[r²SCAN] a-In–Ga–Zn–O with cation ratio In:Ga:Zn = 1:3:2, O atom (bonded to 3 Ga; 2.80 Å from the defect) at an O vacancy (charge +2; the missing O was bonded to 2 Ga and 1 Zn; nearest metals Ga at 2.0 Å, Zn at 2.2 Å, Ga at 2.2 Å, Ga at 2.9 Å and Ga at 2.9 Å) (remark: such values missed their lab check; a learned potential made the glass): quadrupole coupling C_Q of ¹⁷O = 5.62 MHz, field-gradient asymmetry η = 0.52
[r2SCAN+rVV10] β-Si3N4(10-10) carrying NH2 at 4.5 per nm² and NH at 4.5 per nm², with 1.5 NH2 per nm² converted to Br, 1.32 nm² slab cell: mean Bader charge (added Br bonded to 1 Si) = -0.75 e, mean Br-Si bond length (added Br bonded to 1 Si) = 2.292 Å
[HSE06-D3(BJ)//r2SCAN+rVV10] Si(001)-(2×1) with all other surface sites capped by H, reaction GeH3C4H9(g) → GeH2C4H9* + H* (dissociative adsorption) at neighbouring atoms of two dimers in one row (bare Si and bare Si), in-plane supercell area 2.36 nm² (remark: r2SCAN+rVV10 missed its lab check on barriers; the saddle may be that of another motion): activation barrier (from the adsorbed state) = 0.16 eV, transition-state energy (relative to the separated reactants) = -0.56 eV, reverse barrier = 2.40 eV, overall barrier (largest rise from any state to a later one) = 0.16 eV
[r2SCAN on HSE06 geometries] α-Al2O3 (space group R-3c, rhombohedral), N–Ca defect pair (N_O–Ca_Al), charge -1, spin 1/2, about C1 symmetry, nucleus: O with 3 Al at 1.81 to 1.93 Å and 1 Ca at 2.29 Å, 2.72 Å from the atom with the most spin (remark: in a test radical the isotropic part was over 25% off the all-electron value): isotropic ¹⁷O hyperfine coupling a = -4.59 MHz, axial ¹⁷O hyperfine coupling b (A∥ = a + 2b) = -2.40 MHz
[DFT-LDA] rocksalt-structured AlN with 4.17% of its cation sites taken by In and 4.17% by La, zero pressure, one Al44In2La2N48 SQS (remark: not checked against measurements): lattice constant a = 4.121 Å
[r2SCAN on r2SCAN+rVV10 geometries] rutile SnO2(110) hydroxylated to 4.7 terminal OH and 4.7 bridging OH per nm², O atom (in C2H8NOSn; bonded to H and Sn) of the adsorbed product of the step (O)2Sn(NMe2)2* + H2O → (O)2Sn(NMe2)(OH)* + HNMe2 (earlier: Sn(NMe2)4 binds at O-H and loses NMe2 as HNMe2, then the grafted group loses NMe2 as HNMe2 to another O-H), adsorbed at a surface density of 0.78 × 10¹⁴ per cm² (remark: one NMe2 had taken a further hydrogen beforehand, which the equation doesn't show; the product may have lower forms): Bader charge of O (ground state) = -1.25 e, Bader charge of O (with the core hole, counting its charge) = -0.76 e, adsorbate's gain of Bader electrons with the core hole (which overstates the charge transfer) = 0.25
[DD-RSH-CAM] luzonite Ga3AlAs4 (space group P-43m), interstitial F, an ordered alloy: distance from the F atom to its nearest neighbour, Al (charge +1) = 1.73 Å, distance from the F atom to its nearest neighbour, Al (charge -1) = 1.81 Å
[r²SCAN] N on O's site with added H near the interface of amorphous Al2O3 on ZnO(11-20), located in ZnO, interface 1 at a distance of 2.3 Å (remark: one site in one model; the passivant doesn't stay bonded at the defect; not checked against measurements): binding energy (positive if bound) relative to interstitial H 5.5 Å into the ZnO (Fermi level at the VBM of ZnO) = 0.67 eV
[HSE] HfSiO4 (space group I41/amd, tetragonal), Sn-on-Hf substitution, charge +1, spin 1/2, about C1 symmetry, nucleus: Hf with 8 O at 2.05 to 2.28 Å, 2.12 Å from the atom with the most spin (remark: the isotropic part lacks core polarization): isotropic ¹⁷⁷Hf hyperfine coupling a = -17.0 MHz, axial ¹⁷⁷Hf hyperfine coupling b (A∥ = a + 2b) = -0.63 MHz
[HSE06+D3(BJ)] H interstitial near the amorphous HfO2/monolayer WSe2 interface, 0.3 Å from interface 2 on the monolayer WSe2 side, q = +1: bonded to 1 O, q = -1: bonded to 1 Se (remark: one site in one model; one charge is only metastable; includes a wider rearrangement of the stack; the defect moves or rebonds away from this site; its depth differs with its charge; this method missed its lab check): transition level above valence band of monolayer WSe2 (+1/0) = 3.58 eV, transition level below conduction band of monolayer WSe2 (+1/0) = -1.83 eV, transition level above valence band of amorphous HfO2 (+1/0) = 5.87 eV, transition level below conduction band of amorphous HfO2 (+1/0) = -0.31 eV, transition level above valence band of monolayer WSe2 (+1/-1) = 2.41 eV, transition level below conduction band of monolayer WSe2 (+1/-1) = -0.66 eV
[HSE06 on r2SCAN+rVV10 geometries] monoclinic ZrO2 (P21/c) alloyed with Ce at 12.5% of the metal sites, epitaxially strained to the (001) plane of the polar phase at -2% biaxial strain, in its own lowest-energy orientation, single Zr28Ce4O64 SQS (remark: not checked against measurements; the monoclinic phase is strongly distorted): energy relative to the polar Pca21 film = -30.4 meV per formula unit
[PBEsol ΔSCF on r2SCAN geometries] ordered Hf0.5Zr0.5O2 (space group Pc, monoclinic), Y–Ti defect pair (Y_Hf–Ti_Hf), polar orthorhombic phase, Hf and Zr in alternate (001) planes, charge -1, atom: O with 1 Ti at 1.82 Å, 1 Zr at 2.24 Å and 1 Y at 2.34 Å, 1.8 Å from the defect (remark: such values missed their lab check): core-level O 1s binding-energy shift (relative to the same site in the perfect crystal) = -0.18 eV, core-level O 1s binding-energy shift (relative to the mean over O's sites in the perfect crystal) = -0.41 eV
[HSE06 ΔSCF on r2SCAN geometries] 4H-SiC, F in an interstitial position adjacent to a vanadium-on-Si substitution, 4H polytype, charge +2, on the Si site with 4 C at 1.88 to 1.89 Å, atom: F with 1 C at 1.46 Å and 1 V at 1.88 Å, part of the defect (remark: such values missed their lab check, which had only other elements): core-level F 1s binding-energy shift (relative to F on C's site at charge +1) = -0.04 eV
[r2SCAN+rVV10] amorphous InGaZnO4 with 6.9 OH/nm², loss peak (mostly the antisymmetric C-H stretch of CH3 bonded to Sn) in the infrared difference spectrum (after less before, reacting groups only, field normal to the surface, 20 cm-1 line width) of the step O-SnMe3* + H2O → O-SnMe2(OH)* + CH4 (earlier: SnMe4 binds at O-H and loses Me as CH4), 1.2 nm² per periodic cell (remark: not checked against measurements; one small patch, and a learned potential made the glass; the product may have lower forms): infrared intensity lost (per cell, as that of one line of the same height) = 5.5 km/mol
[r2SCAN+rVV10] clean Ru(0001), C atom (bonded to H and 2 C, and to Ru of the surface; C-C 1.43 to 1.46 Å, C-surface Ru 2.22 Å) of intact adsorbed Ru(acac)3, adsorbed at a surface density of 0.63 × 10¹⁴ per cm² (remark: partly dissociated, with a bond stretched by over 18%): bond length C-H = 1.09 Å, height above the adsorbate-free surface's top heavy atom = 2.2 Å
[r2SCAN+rVV10] otherwise clean (10-10)-oriented InN surface, reaction C2H5* → H* + C2H4(g) (β-hydride elimination; the group's β H atom goes to a surface N atom that is three or more bonds from its site) at two bonded surface atoms (In-C2H5 and N-H), in-plane supercell area 1.61 nm²: H-N distance at the transition state (a bond that the reaction forms) = 1.34 Å, C-H distance at the transition state (a bond that the reaction breaks) = 1.32 Å, In-C distance at the transition state (a bond that the reaction breaks, shorter of two) = 2.23 Å, In-C distance at the transition state (a bond that the reaction breaks, longer of two) = 3.14 Å, lower bound on the transition state's imaginary frequency = 2018 cm-1
[GGA-PBEsol] a single Al adatom at an A step (with a square microfacet), with Ti in every second site of its edge, of Al(111) (remark: the same calculation in r2SCAN+rVV10 missed its lab check on barriers; probably depends on the cell's size; the added element's arrangement is assumed): hopping barrier on the upper terrace = 0.284 eV, barrier for descending the step by a hop, from its upper edge = 0.507 eV, barrier for descending the step by exchange, from its upper edge = 0.102 eV, Ehrlich-Schwoebel barrier by exchange (descent saddle less terrace saddle) = -0.231 eV
[PBEsol ΔSCF on HSE06 geometries] bilayer of a-HfO2 on top of a-In2O3, O atom (bonded to 3 Hf at 2.06 to 2.40 Å; 1.9 Å from the defect's centre; 1.6 Å into the amorphous HfO2 from the interface) at an O vacancy (charge +2; at the interface) in a stack (remark: atoms' shifts narrowly missed their lab check; one small model of the interface; includes a wider rearrangement of the stack): core-level O 1s binding-energy shift (relative to the same atom without the defect) = 0.72 eV, initial-state part of the O 1s shift (relative to the same atom without the defect) = 0.90 eV, final-state (screening) part of the O 1s shift (relative to the same atom without the defect) = -0.18 eV
[r2SCAN+rVV10] 3-atom Sn cluster on bare W-terminated WC(0001), no chemical reaction with the support (remark: this method missed its lab check): energy of the heaped or upright form less the flat-lying form = 2.39 eV
[r²SCAN] extra Rh atom in borophosphosilicate glass with 3 B and 2 P per 14 Si, E_F at midgap (remark: not checked against measurements; the glass is a bond-switching model): most stable charge state = 1 e
[r2SCAN on PBEsol geometries] TiN (space group Fm-3m, cubic), B randomly substituted for N, 12.0 defects per 100 lattice sites, i.e. 24% of the N sublattice: rough share of the projected density of states at the Fermi level (on Ti) = 86 %, rough share of the projected density of states at the Fermi level (on N) = 10 %, rough share of the projected density of states at the Fermi level (on B) = 4 %
[HSE] zircon-type ZrSiO4, Y–P defect pair (Y_Zr–P_Si), ground-state configuration in each charge state (remark: the supercell may bias an open shell's anisotropy; not checked against measurements): transition level above the valence band top at a hydrostatic volume change of -1.5% (+1/0) = 0.033 eV, transition level above the valence band top at a hydrostatic volume change of +1.5% (+1/0) = 0.075 eV, transition level above the valence band top at -2% biaxial strain in the (001) plane (+1/0) = 0.024 eV, transition level above the valence band top at +2% biaxial strain in the (001) plane (+1/0) = 0.121 eV, transition level above the valence band top at -1% strain under uniaxial stress along [100] in the most favourable orientation (+1/0) = 0.048 eV, transition level above the valence band top at +1% strain under uniaxial stress along [100] in the most favourable orientation (+1/0) = 0.087 eV
[binary-encounter-Bethe (BEB) theory on G0W0 levels//ωB97X-D3(BJ)] gaseous MeCpH, name: 1-methylcyclopentadiene (remark: not checked against measurements): electron energy at the peak of the ionization cross section = 72 eV
[RPBE at r2SCAN's lattice] m-ZrO2, vacancy–Si defect pair (V_O–Si_Zr), charge -1, at a 3-fold site of O, C1 symmetry, atom: the defect's Si, with 2 O and 1 Zr as neighbours: single-atom (Einstein) wavenumber (stiffest axis, with all other atoms held) = 458 cm-1
[RPBE on r2SCAN geometries] Ru-site Si in amorphous Ru50Zr50, site-averaged (remark: the same calculation in r2SCAN missed its lab check; a learned potential made the glass; sites were chosen for an easy hop of the host's atom): activation energy of the vacancy hop relative to Ru's own (barrier difference less binding) = 0.41 eV
[HSE06 on r2SCAN geometries] indium zinc oxide (amorphous, 1 In per 2 Zn), O atom (neighbours Zn at 1.96 Å (which has 4 O), Zn at 2.09 Å (4 O), Zn at 2.10 Å (4 O), In at 2.21 Å (5 O); 3.03 Å from the defect) at an O vacancy (charge +2; the missing O was bonded to 4 Zn; nearest metals Zn at 2.0 Å, Zn at 2.4 Å, Zn at 2.8 Å, Zn at 2.8 Å and Zn at 3.1 Å) (remark: such values missed their lab check; a learned potential made the glass; includes a lasting rearrangement of the glass): quadrupole coupling C_Q of ¹⁷O = 2.96 MHz, field-gradient asymmetry η = 0.40
[r2SCAN on r2SCAN+rVV10 geometries] clean anatase TiO2(101), surface Ti atom (bonded to H and 5 O; 0.7 Å below the adsorbate-free surface's top heavy atom) beside the adsorbed product of the step SiH3* → SiH2* + H* (earlier: SiH3(NiPr2) dissociates at its bond to NiPr2), adsorbed at a surface density of 0.86 × 10¹⁴ per cm² (remark: the product may have lower forms; less sure, as electrons probably drifted into a level that the hole pulls down): Bader charge of Ti (with the core hole, counting its charge) = 1.93 e
[r2SCAN+rVV10] isolated Al adatom on monolayer WSe2 under 3% biaxial tensile strain (remark: may depend on the cell and k-mesh): distance to the nearest Se atom (at the easiest hop's saddle) = 2.69 Å, height above the clean surface's outermost atom (at the easiest hop's saddle) = 2.00 Å, Bader charge (at the easiest hop's saddle) = 0.84 e, magnitude of its Hirshfeld spin moment (at the easiest hop's saddle) = 0.02 μB
[LAK on r2SCAN geometries] indium gallium oxide (amorphous, 1 In per 2 Ga), Ga atom (bonded to 4 O; 3.75 Å from the defect) at interstitial H (charge +1; as a hydroxyl; nearest metals Ga at 2.4 Å, Ga at 2.5 Å, In at 2.6 Å, Ga at 2.9 Å and In at 3.3 Å) (remark: such values missed their lab check; a learned potential made the glass; includes a lasting rearrangement of the glass): quadrupole coupling C_Q of ⁷¹Ga = -28.7 MHz
[HSE] zinc-blende GaAs (space group F-43m), interstitial Ta, charge +2, spin 3/2, about Td symmetry, nucleus: Ta with 4 Ga at 2.67 to 2.68 Å and 6 As at 2.84 Å, part of the defect and with the most spin (remark: transition-metal guests' couplings missed their lab check; the orbital term is left out, and may be large; the isotropic part lacks core polarization; in a test radical the isotropic part was over 25% off the all-electron value): axial ¹⁸¹Ta hyperfine coupling b (A∥ = a + 2b) = 0.00 MHz
[LAK on r2SCAN geometries] amorphous In-Ga oxide (In:Ga = 2:1), O atom (bonded to 2 In and 2 Ga; to 3 In and 2 Ga without the defect; 2.85 Å from the defect) at interstitial H (charge -1; as a hydroxyl; nearest metals Ga at 2.6 Å, In at 2.7 Å, In at 2.7 Å, In at 2.8 Å and Ga at 3.0 Å) (remark: such values missed their lab check; a learned potential made the glass; it may ionize in a larger cell; metals trap two of the electrons, and in HSE06 such forms are almost never as stable as charge +1): quadrupole coupling C_Q of ¹⁷O = -3.02 MHz
[ωB97X-D3(BJ)] MoF5···SiH2Cl2 precursor complex on the gas-phase silylation pathway to Mo(SiHCl2)F4 + HF, spin doublet: H-F distance (bond that the reaction forms) = 2.65 Å, H-F Mayer bond order (bond that the reaction forms) = 0.00